We ran r²SCAN+rVV10 on Bi2Ca3Te6 (R-3m) and found that its principal EFG component Vzz at the Bi site is 3.42 ×10²¹ V/m², its asymmetry parameter η of the Bi EFG tensor is 0.00, its absolute value of the nuclear quadrupole coupling constant of bismuth is 34.9 MHz and its position of the highest-frequency peak in the bismuth NQR spectrum is 5.82 MHz.
When Re4SmSi2 (P4_2/mnm) is calculated with r2SCAN, the principal EFG component Vzz at the Re site is 6.59 ×10²¹ V/m², the asymmetry parameter η of the Re EFG tensor is 0.89, the absolute value of the nuclear quadrupole coupling constant of rhenium is 309 MHz, the position of the highest-frequency peak in the rhenium NQR spectrum is 83.3 MHz, the principal EFG component Vzz at the Si site is 1.94 ×10²¹ V/m² and the asymmetry parameter η of the Si EFG tensor is 0.57.